amorphous SiO2 with 4.1 OH per nm², O atom (in a molecule with no bond to the surface; bonded to H and S; donating an H bond to O) of intact adsorbed MeSO3H, coverage 0.69 per nm² | HSE06 ΔSCF on r²SCAN+rVV10 geometries (remark: its lab check passed, but had no case like this; one small patch, and a learned potential made the glass; the surface is metastable, as it has a lower form) | core-level O 1s binding energy (from the vacuum level of the adsorbate-free surface, calibrated to one measured line) 539.17 eV | core-level O 1s binding-energy shift (relative to the substrate's own line) 1.00 eV
OH-terminated amorphous Al2O3 (7.2 OH nm⁻²), O atom (bonded to C, and to Al of the surface) of intact adsorbed RuCpEt(CO)2, adsorbed at an areal density of 0.90/nm² | r²SCAN ΔSCF on r²SCAN+rVV10 geometries (remark: its lab check passed, but had no case like this; one small patch, and a learned potential made the glass; the surface is metastable, as it has a lower form) | core-level O 1s binding energy (from the vacuum level of the adsorbate-free surface, calibrated to one measured line) 538.91 eV | core-level O 1s binding-energy shift (relative to the substrate's own line) 2.87 eV | initial-state part of the O 1s shift (relative to the substrate's own line) 3.13 eV | final-state (screening) part of the O 1s shift (relative to the substrate's own line) -0.26 eV
OH-terminated m-HfO2(-111) (terminal OH: 2.3 nm⁻², bridging OH: 2.3 nm⁻²), O atom (in ClOS; bonded to S, and to Hf of the surface) of reacted SOCl2 (split into ClOS (on Hf and O) and Cl (on Hf)), adsorbed at an areal density of 0.76/nm² | PBEsol ΔSCF on r²SCAN+rVV10 geometries (remark: its lab check passed, but had no case like this; other products may be lower) | core-level O 1s binding energy (from the vacuum level of the adsorbate-free surface, calibrated to one measured line) 537.84 eV | core-level O 1s binding-energy shift (relative to the substrate's own line) 2.49 eV